Simulation summary

DFT-PBEsol predicts that Pb5C3Ge2 (P3m1) (under 1.5 GPa pressure) has a density of states within about 0.2 eV of the Fermi level of 0.288 states/eV per atom.

AM05 gives NiPd (P-6m2) (biaxial ε_∥ = -0.75%, (10-10) plane) a density of states within about 0.2 eV of the Fermi level of 1.915 states/eV per atom, a mean Fermi velocity of 2.054 10⁵ m/s, a spin polarisation near the Fermi level of -81.75 %, a largest spin moment on one atom of 0.813 μB, an energy relative to the unstrained cell of 1.307 meV/atom and a mean in-plane stress, positive in tension of -2.274 GPa.

RPBE gives MnFe3 (P4/mmm) (+2% biaxial strain in the (110) plane, other dimensions held) a density of states within about 0.2 eV of the Fermi level of 1.148 states/eV per atom, a mean Fermi velocity of 2.586 10⁵ m/s, a spin polarisation near the Fermi level of 48.48 %, a largest spin moment on one atom of 2.273 μB, an energy relative to the unstrained cell of 10.04 meV/atom and a mean in-plane stress, positive in tension of 7.265 GPa.

DFT-PBEsol gives FeZrSr2O6 (Fm-3m) (+1.6% strain applied along the [110] axis) a density of states within about 0.2 eV of the Fermi level of 0.363 states/eV per atom, a spin polarisation near the Fermi level of -99.97 % and a largest spin moment on one atom of 1.688 μB.

DFT-PBEsol predicts that CuCoZr4 (I422) (at the lattice parameters of Zr4CoAu) has a density of states within about 0.2 eV of the Fermi level of 1.228 states/eV per atom.

DFT-PBE predicts that Ni3Cu3Sn2 (Pmm2) (+0.5% biaxial strain in the (001) plane) has a density of states within about 0.2 eV of the Fermi level of 0.546 states/eV per atom and an energy relative to the unstrained cell of 0.301 meV/atom.

WC gives C15 Ir2Zr a density of states within about 0.2 eV of the Fermi level of 0.965 states/eV per atom.

BLYP predicts that Sn2CuAuNi4 (R-3m) (biaxial ε_∥ = -3.6%, (10-10) plane) has a density of states within about 0.2 eV of the Fermi level of 0.668 states/eV per atom, an energy relative to the unstrained cell of 8.352 meV/atom and a mean in-plane stress, positive in tension of -2.798 GPa.